DFT results

r2SCAN on r2SCAN+rVV10 geometries predicts that a C atom (in C2H5; bonded to 2 H and C, and to 3 W of the surface) of reacted ZnEt2 (split into C2H5Zn (on W) and C2H5 (on W)) on bare (110)-oriented tungsten surface (coverage 0.88 per nm²) (remark: other products may be lower) has a Bader effective charge of carbon in the ground state of -0.53 e, a Bader atomic charge q(C) in the core-hole final state, hole charge counted of -1.24 e and an extra electrons in the adsorbate's Bader volumes with the core hole relative to the ground state (overestimate of charge transfer) of 0.67.
rev-vdW-DF2//r2SCAN+rVV10 gives the reaction Ru(PhEt)(Et-chd·H)* + H2 → Ru(Et-chd·H)(H2)* + PhEt (with the co-reactant's H-H bond parted) on a-TiO2 with 4.1 OH groups per nm² after chemisorption of Ru(PhEt)(Et-chd) at a surface O-H site to form O-Ru(PhEt)(Et-chd·H)* (1.46 nm² cell) (remark: not checked against measurements; one patch of a glass that a learned potential made; the precursor's own reaction is doubtful) a net reaction energy with reactants and products at infinite separation of 0.95 eV.